- Ra2GeO4 (I4/mmm), (001) surface, 13.3 Å film: hybrid DFT (HSE06) electron affinity (EA) 0.68 eV
- YMoN3 (110) surface (#11), 6.0 Å film: DFT (PBEsol) electron affinity (EA) 3.96 eV
- MgCN2 (P63/mmc), (11-20) surface, 4.9 Å film: SCAN+rVV10 electron affinity (EA) 1.98 eV
- Zr2S3Se (#12), free-standing 2D crystal, 2 layers: HSE06+D3 electron affinity (EA) 5.14 eV
- LiUO3 (11-20) surface (#161), 10.8 Å film: DFT (r2SCAN) electron affinity (EA) 3.35 eV
- CdSn2O2Br2 (C2/m), sheet, 3 layers: HSE12s electron affinity (EA) 3.46 eV
- In3AlAs4 (11-20) surface (#156), 4.2 Å film: DFT (LDA) electron affinity (EA) 3.70 eV
- GeSbTe (#52), free-standing 2D crystal, 2 layers: DFT (LDA) electron affinity (EA) 4.27 eV
- La2MnNiO6 (P21/c), (010) surface, 10.8 Å film: PBEsol+U electron affinity (EA) 4.48 eV
- LaTl5S4 (110) surface (#12), 8.1 Å film: HISS electron affinity (EA) 3.37 eV
- Li2CaI4 (C2/m), (110) surface, 13.0 Å film: HSE12s electron affinity (EA) 2.27 eV
- PbSnSSe (10-10) surface (#166), 6.0 Å film: rMS-RPBEl electron affinity (EA) 3.90 eV
- In3AlN3P (Cm), (010) surface, 10.7 Å film: DFT (LDA) electron affinity (EA) 4.39 eV
- Sr2ZnPBi (100) surface (#36), 8.8 Å film: DFT (PBEsol) electron affinity (EA) 2.92 eV
- Ca4PBr5 (010) surface (#12), 6.2 Å film: MGGAC electron affinity (EA) 2.45 eV
- RbAg3Te2 (110) surface (#12), 13.0 Å film: hybrid DFT (HSE06) electron affinity (EA) 2.94 eV